Simulation summary

## Ba2CuWO6 (space group C2/m)
DFT (r2SCAN) results
W–O nearest-neighbor distance: 1.91 Å
Cu–O nearest-neighbor distance: 1.95 Å
Ba–O nearest-neighbor distance: 2.70 Å